[DFT-PBEsol] BaSn2F5I [Pmma, orthorhombic], S on the F site (S_F) (site 3 of 3), 1 out of 20: a = 9.593 angstrom, unit-cell parameter b = 4.289 angstrom, c = 9.026 angstrom, d_avg (doped site to nearest atom) = 2.486 angstrom, atomic volume change ΔΩ/Ω_0 = 4.806 %
[MACE-MPA-0 (machine-learned potential)] La3ScO6 [Amm2, orthorhombic]: volume per atom = 16 Å3/atom
[r2SCAN+D3(BJ)] baddeleyite TiO2, Na on the Ti site (Na_Ti), 1 out of 8: substitutional energy = 10.4 eV
[DFT-PBEsol] double perovskite Ba2HoNbO6, (110) surface, d_slab = 11.9 Å: net magnetization = 0.4 μB per atom
[DFT-HSE06] ScSeS [C2/m, monoclinic]: volume per atom = 23 Å3/atom
[DFT-HSE06] ordered Ba0.5Sr0.5PdP [P-3m1, trigonal], Se on the P site (Se_P), 1 out of 8: density of states within about 0.4 eV of the Fermi energy = 0.281 states/eV per atom
[HSE12s] CdBr2, Tl substituting for Cd in a sheet, 1 in 12: calculated largest gap near E_F = 2.311 eV, calculated energy separation between the highest filled and lowest empty states = 0.808 eV, net μ_spin per cell = 1 Bohr magnetons, largest atomic spin magnetic moment = 0.347 Bohr magnetons
[DFT-PBEsol] Co2Ag2Cu [C2/m], (001) surface, 16.6 Å film: density of states within about 0.2 eV of the Fermi energy = 1.133 states/eV per atom, spin polarization P close to the Fermi level = -72.99 %, largest atomic spin magnetic moment = 1.769 Bohr magnetons